{"formula": "α-GeSe", "case": "hydrogen substitutional on selenium, optimal growth conditions for doping, H at -0.71 eV and Se at -0.45 eV on a chemical-potential scale where the pure elements are 0", "xc": "r²SCAN+rVV10 with HSE06 band edges", "remark": "not checked against measurements", "formation energy at the VBM for charge state +1 [eV]": 1.91, "formation energy at the VBM for charge state 0 [eV]": 2.75, "formation energy at the VBM for charge state -1 [eV]": 3.36, "ΔHf (EF = E_VBM + Eg/2) [eV]": 2.59}
{"formula": "Si(001)-(2×1) with H on the surrounding sites and one subsurface As atom right under the reaction site", "case": "reaction Ge2H6(g) → GeH3* + GeH3* (dissociative adsorption) at the two atoms of one dimer (bare Si and bare Si), surface supercell of 2.36 nm²", "xc": "RPBE//r²SCAN+rVV10", "remark": "r2SCAN+rVV10 missed its lab check on barriers", "activation barrier relative to the adsorbed state [eV]": 0.71, "ΔETS with reactants at infinite separation as reference [eV]": 1.04, "reverse barrier [eV]": 2.07, "max(Ej − Ei) over all states i and later states j of the reaction path [eV]": 1.04}
{"formula": "nitrogen-doped polar orthorhombic HfO2 (space group Pca2_1), N on 3.12% of anion sites, compensating V_O on 1.56% of O sites", "case": "Hf32O61N2 simulation cell under stress-free conditions, homogeneous 180° switching through the Pbcm structure with oxygen crossing the metal-atom planes", "xc": "LDA", "remark": "the same calculation in r2SCAN+rVV10 missed its lab check; real films switch at far lower fields", "ideal coercive field from the steepest point of the switching energy profile, forward [MV/cm]": 21.6, "Ec,int from the path's maximum slope, backward direction [MV/cm]": 20.9}
{"formula": "Pca2_1 Hf0.5Zr0.5O2:(Al,Y) with 6.25% Al and 6.25% Y on the cation sublattice and 3.12% charge-compensating V_O on the O sublattice", "case": "zero pressure, one Hf14Zr14Al2Y2O62 SQS", "xc": "r²SCAN+rVV10", "average Born effective charge of Al [e]": 3.38, "average Born effective charge of Hf [e]": 5.16, "average Born effective charge of Zr [e]": 5.26, "average Born effective charge of Y [e]": 4.00, "average Born effective charge of O [e]": -2.59}
{"formula": "hydroxylated monoclinic ZrO2(-111), with 4.5 bridging OH per nm²", "case": "surface O atom (bonded to 2 H and Zr; donating 2 H bonds to O; 0.6 Å above the adsorbate-free surface's top heavy atom) beside reacted HCOOH (split into CHO2 (on Zr) and H (on O)), coverage 0.75 per nm²", "xc": "PBEsol ΔSCF on r²SCAN+rVV10 geometries", "remark": "its lab check passed, but had no case like this; other products may be lower", "O 1s core-electron binding energy (CEBE) from the adsorbate-free substrate's vacuum level on a scale anchored to one measured line [eV]": 537.85, "O 1s BE shift from the substrate signal [eV]": 3.02}
{"formula": "ZrN", "sg": "Fm-3m", "case": "C trapped at a vacancy of Zr, C next to 1 N, host N displaced off the lattice sites", "xc": "r²SCAN", "Bader charge on C [e]": -0.86, "Bader atomic volume of carbon [Å^3]": 9.3}
{"formula": "P-4m2 phase of Si3Ge with indium substituted for 6.25% of its germanium atoms (7.5×10²⁰ dopants per cm³)", "case": "ordered alloy, periodically repeated neutral dopants, lattice constants fixed at the undoped r2SCAN values", "xc": "r²SCAN", "remark": "not checked against measurements", "SOC-induced change in E_VBM − EF (undoped host, rigid-band approximation, same hole concentration) [eV]": 0.036}
{"formula": "SiH4/RuAl(110) adsorption system with a bare substrate", "case": "coverage 1.00 per nm², reacted: split into SiH2 (on Ru) and 2 × H (on Ru), 2 Si-H bonds opened", "xc": "RPBE", "shortest Si(adsorbate)-Ru(surface) bond length [angstrom]": 2.43}